Simulation summary

Ir2B (space group R-3m), no spin / DFT (r2SCAN) / ΔE$_f$: -0.2 eV/atom
Nb5 Sb4 (space group I4/m) / DFT (r2SCAN) / ΔE$_f$: -0.4 eV/atom
Bi4 Pd4 Zr3 (space group P$\bar{4}$3m) / DFT (r2SCAN) / ΔE$_f$: -0.6 eV/atom
Bi1 Ge1 Te3 (space group R$\bar{3}$) / r²SCAN+D4 / ΔE$_f$: -0.2 eV/atom
Ag7Sn (space group Fm-3m) / DFT (r2SCAN) / ΔE$_f$: 0.0 eV/atom
Ruddlesden-Popper Ba2SnO4 (space group I4/mmm) / DFT (r2SCAN) / ΔE$_f$: -2.6 eV/atom
Ba1 O3 Ta1 (space group Pm$\bar{3}$m) / DFT-PBEsol / ΔE$_f$: -3.0 eV/atom
Hf1 Mo1 Tc2 (space group Fm$\bar{3}$m) / DFT (r2SCAN) / ΔE$_f$: -0.3 eV/atom
Ba2 Cu1 O4 Sc1 (space group P4/mmm) / DFT (r2SCAN) / ΔE$_f$: -2.8 eV/atom
O3 Sc1 Sr2 (space group Immm) / DFT (r2SCAN) / ΔE$_f$: -2.9 eV/atom
alarsite (AlAsO$_4$) / r²SCAN+rVV10 / ΔE$_f$: -2.2 eV/atom [experimental value: formation enthalpy -1431.1 kJ/mol (298.15 K)]
CuBC4N4 (space group P-43m) / DFT (r2SCAN) / ΔE$_f$: 0.2 eV/atom
O9 Sc2 Ti4 (space group P$\bar{3}$c1) / DFT (r2SCAN) / ΔE$_f$: -3.3 eV/atom
Ge1 Hf1 Mn1 (space group Pnma) / DFT (r2SCAN) / ΔE$_f$: -0.6 eV/atom
NaNi4Cd8 (space group I4/mmm) / DFT (r2SCAN) / ΔE$_f$: 0.0 eV/atom
Ti3SnC2 MAX phase (space group P63/mmc) / DFT (r2SCAN) / ΔE$_f$: -0.9 eV/atom
Ba2CuO2Se (space group P4/mmm) / DFT (r2SCAN) / ΔE$_f$: -2.0 eV/atom
Cu2BeGeSe4 (space group I-42m) / r²SCAN+rVV10 / ΔE$_f$: -0.4 eV/atom
Ir1 Ni2 (space group Cmcm) / DFT (r2SCAN) / ΔE$_f$: 0.0 eV/atom
Fe10AlB3 (space group Fm-3m) / DFT (r2SCAN) / ΔE$_f$: -0.1 eV/atom
C1 Cs1 N1 O1 (space group Ima2) / DFT (r2SCAN) / ΔE$_f$: -1.1 eV/atom
MgWRh2 (space group P4/mmm) / DFT (r2SCAN) / ΔE$_f$: -0.3 eV/atom
Se8 V5 (space group C2/m) / r²SCAN+rVV10 / ΔE$_f$: -1.0 eV/atom
Al2 Mn1 Si1 (space group P6$_3$/mmc) / DFT (r2SCAN) / ΔE$_f$: -0.2 eV/atom
Hf1 N1 Zr2 (space group C222$_1$) / DFT (r2SCAN) / ΔE$_f$: -1.0 eV/atom
YO (space group Fm-3m) / DFT (r2SCAN) / ΔE$_f$: -3.0 eV/atom
Al1 Cu1 Ni1 (space group P3m1) / DFT (r2SCAN) / ΔE$_f$: -0.4 eV/atom
Ba1 O9 Si3 Sn1 (space group P$\bar{6}$c2) / DFT (r2SCAN) / ΔE$_f$: -2.9 eV/atom
Ta2CoSi2 (space group C2/m) / DFT (r2SCAN) / ΔE$_f$: -0.6 eV/atom
Bi2 S2 Se1 (space group R$\bar{3}$m) / r²SCAN+D4 / ΔE$_f$: -0.4 eV/atom
Zn2NCl (space group Pna21) / DFT (r2SCAN) / ΔE$_f$: -0.6 eV/atom
NdAu2Al2 (space group P4/nmm) / DFT (r2SCAN) / ΔE$_f$: -0.8 eV/atom